| crystal | symmetry | case | theory | remark | result |
|---|---|---|---|---|---|
| MoCu3Al2 | P4/mmm | - | DFT-r2SCAN | without LO-TO splitting | highest-frequency Γ mode without LO–TO splitting 306 1/cm |
| monoclinic AcCuF6 (actinium copper fluoride) | No. 12 | - | DFT-r2SCAN | doubtful | electron effective mass 3.09 m_e |
| tetragonal ZrAg2In4 intermetallic | No. 123 | - | DFT-PBEsol | - | V/N 21.4 Å^3/atom |
| monoclinic Al5N3As2 | No. 8 | - | MACE-MPA-0 (machine-learned potential) | doubtful: it relaxed to a cell whose proportions differ from the given one's by over 8% | formation enthalpy -0.86 eV atom⁻¹ |
| hexagonal TiIr3 intermetallic | No. 194 | - | DFT-PBEsol | - | calculated band-gap energy 0.00 eV |
| cubic Ba3InO (barium indium oxide) | No. 221 | (001) biaxial strain, ε = +1% | SevenNet-l3i5 (machine-learned potential) | - | E_strained − E_unstrained 0.998 meV atom⁻¹; half-trace of the in-plane stress tensor (compression negative) 0.457 GPa |
| rhombohedral GaAlO3 (gallium aluminum oxide) | No. 148 | - | DFT-PBEsol | without LO-TO splitting | highest-frequency Γ mode without LO–TO splitting 703 1/cm |
| LuGa3Al2P6 | P3m1 | - | DFT-PBEsol | without LO-TO splitting | highest-frequency Γ mode without LO–TO splitting 450 1/cm |
| tetragonal PtS | - | shear strain of +2.25% between the [110] and [001] directions | DFT-r2SCAN | - | wavenumber of the lowest-lying optical phonon at the Brillouin zone centre (negative if imaginary) 107.9 1/cm |
| orthorhombic Ti4PtAg intermetallic | No. 65 | - | DFT-HSE06 | doubtful: it relaxed to a cell whose proportions differ from the given one's by over 8% | θD from elastic constants 328.7 K |
| trigonal SrCdS2O8 | No. 164 | - | DFT-HSE06 | - | wavenumber of the lowest-lying optical phonon at the Brillouin zone centre (negative if imaginary) -44.86 1/cm |
| monoclinic In5GaAs2Sb4 | No. 5 | - | r2SCAN+rVV10 | - | V/N 31.3 Å^3/atom |
| WC-type MoC | - | +2% (0001) biaxial strain, out-of-plane dimension fixed | DFT-PBEsol | - | density of states N(E) averaged over approximately EF ± 0.2 eV 0.223 states/eV per atom; avg. Fermi velocity vF 5.557 10⁵ m/s; E_strained − E_unstrained 20.99 meV atom⁻¹; half-trace of the in-plane stress tensor (compression negative) 15.83 GPa |
| trigonal Ca2MgTe3 (calcium magnesium telluride) | No. 164 | - | DFT-r2SCAN | - | density 4.434 g/cm^3; average nearest-neighbor distance 3.093 angstrom; cell length a 4.408 angstrom; cell parameter along the c axis 10.85 angstrom; mean bond length between the Te site and its 6 nearest neighbours 3.123 angstrom |
| SrIn2SnO6 | R-3 | - | MACE-MPA-0+D3(BJ) (machine-learned potential) | - | formation enthalpy -2.11 eV atom⁻¹ |
| LiNbO3-type ZnGeO3 | - | uniaxial [11-20] strain of -1% | DFT-PBEsol | without LO-TO splitting | highest-frequency Γ mode without LO–TO splitting 719 1/cm |